DFT results

At the r2SCAN+D3(BJ) level, COTe (No. 160) (+2% uniaxial strain along [11-20]) (remark: doubtful) shows a m_e* of 1.09 mₑ. According to r2SCAN+D3(BJ), C10H4Cl2N4Se4 (No. 14) (remark: doubtful) has a m_e* of 0.78 mₑ.